First-principles data

- α-titanium carbosilicide, (10-14) face: DFT-r2SCAN surface energy γ 2.7 J/m²